Computed values

We ran GLLB-SC on tetragonal HgMg2Se4Zn in I-42m and found that its effective mass of electrons is 0.16 m_0.
When trigonal Ag2BaCaP2 in P-3m1 is calculated with r2SCAN-L, the effective mass of electrons is 0.67 m_0.
When monoclinic Al2As4Ga3Sb in Cm is calculated with r2SCAN, the effective mass of electrons is 0.08 m_0.
When Al4BAs5 in R3m is calculated with PBEsol, the effective mass of electrons is 0.10 m_0.
We ran r2SCAN on tetragonal ordered Mg0.5Cd0.5O in I-42d and found that its effective mass of electrons is 0.27 m_0.
When tetragonal Cd2GeS4 in I-42m is calculated with PBEsol, the effective mass of electrons is 0.22 m_0.
We ran HSE06 on tetragonal FPrTe in P4/nmm and found that its effective mass of electrons is 0.35 m_0.
We ran PBEsol on monoclinic Br5Fr2IRb4 in C2/m and found that its effective mass of electrons is 0.35 m_0.